HSE06 + SOC predicts that the In0.5Al0.25Ga0.25As/In0.5Al0.0625Ga0.4375As interface on InP(001) has a conduction band step from In0.5Al0.25Ga0.25As to In0.5Al0.0625Ga0.4375As of -0.175 eV, a valence band step from In0.5Al0.0625Ga0.4375As to In0.5Al0.25Ga0.25As of -0.096 eV, a calculated energy gap of In0.5Al0.25Ga0.25As of 1.013 eV and a calculated energy gap of In0.5Al0.0625Ga0.4375As of 0.742 eV.
HSE06 + SOC predicts that the SiGe (6.25% Ge)/Ge interface on Ge(001) has a conduction band step from Si0.9375Ge0.0625 to Ge of 0.726 eV, a valence band step from Ge to Si0.9375Ge0.0625 of -0.478 eV, a calculated energy gap of Si0.9375Ge0.0625 of 0.468 eV and a calculated energy gap of Ge of 0.716 eV.
HSE06 + SOC predicts that AlAs0.3125Sb0.6875/GaAs0.125Sb0.875 on GaSb(001) has a conduction band step from AlAs0.3125Sb0.6875 to GaAs0.125Sb0.875 of -0.423 eV, a valence band step from GaAs0.125Sb0.875 to AlAs0.3125Sb0.6875 of -0.507 eV, a calculated energy gap of AlAs0.3125Sb0.6875 of 1.368 eV and a calculated energy gap of GaAs0.125Sb0.875 of 0.438 eV.
a dielectric-dependent hybrid + SOC predicts that the β-Ga2O3/β-(Al0.125Ga0.875)2O3 interface on β-Al0.5Ga1.5O3(010) has a conduction band step from β-Ga2O3 to β-(Al0.125Ga0.875)2O3 of 0.242 eV, a calculated energy gap of β-Ga2O3 of 5.159 eV and a calculated energy gap of β-(Al0.125Ga0.875)2O3 of 5.378 eV.
HSE06 + SOC gives the AlGaN (25% Al)/AlGaN (12.5% Al) interface on GaN(0001) a conduction band step from Al0.25Ga0.75N to Al0.125Ga0.875N of -0.140 eV, a calculated energy gap of Al0.25Ga0.75N of 3.683 eV and a calculated energy gap of Al0.125Ga0.875N of 3.466 eV.
HSE06 + SOC gives the AlGaP (31.25% Al)/AlGaP (62.5% Al) interface on GaP(001) a conduction band step from Al0.3125Ga0.6875P to Al0.625Ga0.375P of -0.195 eV, a valence band step from Al0.625Ga0.375P to Al0.3125Ga0.6875P of 0.183 eV, a calculated energy gap of Al0.3125Ga0.6875P of 2.218 eV and a calculated energy gap of Al0.625Ga0.375P of 2.206 eV.
HSE06 + SOC gives GaSb/Al0.875Ga0.125Sb on Al0.875Ga0.125Sb(001) a conduction band step from GaSb to Al0.875Ga0.125Sb of 0.533 eV, a valence band step from Al0.875Ga0.125Sb to GaSb of 0.450 eV, a calculated energy gap of GaSb of 0.487 eV and a calculated energy gap of Al0.875Ga0.125Sb of 1.470 eV.
a dielectric-dependent hybrid + SOC gives Sr0.5Pb0.5ZrO3/SrSnO3 on SrSnO3(001) (remark: this method failed a lab check: barrier for electrons) a conduction band step from Sr0.5Pb0.5ZrO3 to SrSnO3 of -1.376 eV.
HSE06 + SOC gives InAs0.375P0.625/InAs on GaSb(001) a conduction band step from InAs0.375P0.625 to InAs of -0.290 eV, a valence band step from InAs to InAs0.375P0.625 of -0.132 eV, a calculated energy gap of InAs0.375P0.625 of 0.684 eV and a calculated energy gap of InAs of 0.263 eV.
a dielectric-dependent hybrid + SOC gives the PbTiO3/La0.5Bi0.5ScO3 interface on PbTiO3(001) (remark: this method failed a lab check: barrier for electrons) a conduction band step from PbTiO3 to La0.5Bi0.5ScO3 of 1.183 eV.
HSE06 + SOC gives the ZnCdSe (18.75% Zn)/GaSb interface on GaSb(110) (remark: this method failed a lab check: barrier for electrons) a conduction band step from Zn0.1875Cd0.8125Se to GaSb of 0.667 eV.
HSE06 + SOC predicts that the AlAsSb (62.5% Sb)/InAs interface on GaSb(001) has a conduction band step from AlAs0.375Sb0.625 to InAs of -1.134 eV, a valence band step from InAs to AlAs0.375Sb0.625 of 0.070 eV, a calculated energy gap of AlAs0.375Sb0.625 of 1.326 eV and a calculated energy gap of InAs of 0.263 eV.
HSE06 + SOC gives the CdS/CdSSe (18.75% Se) interface on InP(001) a conduction band step from CdS to CdS0.8125Se0.1875 of -0.024 eV, a valence band step from CdS0.8125Se0.1875 to CdS of -0.163 eV, a calculated energy gap of CdS of 2.092 eV and a calculated energy gap of CdS0.8125Se0.1875 of 1.905 eV.
HSE06 + SOC gives the InAsP (37.5% P)/Al0.625Ga0.375P0.25Sb0.75 interface on InAs0.625P0.375(110) a conduction band step from InAs0.625P0.375 to Al0.625Ga0.375P0.25Sb0.75 of 1.058 eV, a valence band step from Al0.625Ga0.375P0.25Sb0.75 to InAs0.625P0.375 of -0.390 eV, a calculated energy gap of InAs0.625P0.375 of 0.673 eV and a calculated energy gap of Al0.625Ga0.375P0.25Sb0.75 of 1.341 eV.
HSE06 + SOC gives the Al0.625Ga0.375As0.0625Sb0.9375/InAs interface on InAs(001) a conduction band step from Al0.625Ga0.375As0.0625Sb0.9375 to InAs of -1.353 eV, a valence band step from InAs to Al0.625Ga0.375As0.0625Sb0.9375 of 0.331 eV, a calculated energy gap of Al0.625Ga0.375As0.0625Sb0.9375 of 1.321 eV and a calculated energy gap of InAs of 0.300 eV.
HSE06 + SOC predicts that the ZnO/MgZnO (12.5% Mg) interface on Al0.1875Ga0.8125N(10−10) has a conduction band step from ZnO to Mg0.125Zn0.875O of 0.150 eV, a calculated energy gap of ZnO of 2.482 eV and a calculated energy gap of Mg0.125Zn0.875O of 2.749 eV.